Calculated properties

1. Zn16Ga2Se3S6Te9 [#1], near configuration: PBEsol (remark: doubtful) pairwise interaction energy ΔE_int (positive = repulsive) -0.574 eV